Calculated properties

Compound	Space group	System	Method	Mean surface energy [J/m²]	Filled surface states above valence top [eV]	Mean tensile surface stress averaged over directions [N/m]
Mg3HgS4	Pmn21	(100) surface, ending in Mg2S2 over MgHgS2 and, on the other side, ending in MgHgS2 over Mg2S2	r2SCAN	0.53	0.11	0.1